1. In2Si2O7 (C2/m): a fit to the RPA's screening (on r2SCAN's bands) range-separation parameter 1.43 Å⁻¹
2. tetragonal Al₂SiTe (I4̄2d): a fit to the RPA's screening (on r2SCAN's bands) range-separation parameter 1.14 Å⁻¹
3. YSb3S6 (P21/m): a fit to the RPA's screening (on r2SCAN's bands) range-separation parameter 1.24 Å⁻¹
4. rhombohedral CdAlSbS (R3m): a fit to the RPA's screening (on r2SCAN's bands) range-separation parameter 1.17 Å⁻¹
5. tetragonal Ga₂SiS (I4̄2d): a fit to the RPA's screening (on r2SCAN's bands) range-separation parameter 1.21 Å⁻¹
6. CdAl4As4S (R3m): a fit to the RPA's screening (on r2SCAN's bands) range-separation parameter 1.18 Å⁻¹
7. triclinic SrWN₃ (P1): a fit to the RPA's screening (on r2SCAN's bands) range-separation parameter 1.37 Å⁻¹
8. orthorhombic Ba₃Sr₄O₇ (Immm): a fit to the RPA's screening (on r2SCAN's bands) range-separation parameter 1.35 Å⁻¹
9. rhombohedral Ba₂NF (R3̄m): a fit to the RPA's screening (on r2SCAN's bands) range-separation parameter 1.27 Å⁻¹
10. monoclinic AgCdInSe₃ (Cm): a fit to the RPA's screening (on r2SCAN's bands) range-separation parameter 1.16 Å⁻¹
11. orthorhombic ordered In₂Se₀.₅S₂.₅ (Imma): a fit to the RPA's screening (on r2SCAN's bands) range-separation parameter 1.23 Å⁻¹
12. orthorhombic Zn₂VN₃ (Cmc2₁): a fit to the RPA's screening (on r2SCAN's bands) range-separation parameter 1.41 Å⁻¹
13. bismite (bismuth(III) oxide): a fit to the RPA's screening (on r2SCAN's bands) range-separation parameter 1.29 Å⁻¹
14. monoclinic Ag₄CdGe₂S₇ (Cc): a fit to the RPA's screening (on r2SCAN's bands) range-separation parameter 1.24 Å⁻¹
15. rhombohedral BiZnO₃ (R3): a fit to the RPA's screening (on r2SCAN's bands) range-separation parameter 1.38 Å⁻¹
16. barium tetragermanate-type BaSi₄O₉ (P321): a fit to the RPA's screening (on r2SCAN's bands) range-separation parameter 1.44 Å⁻¹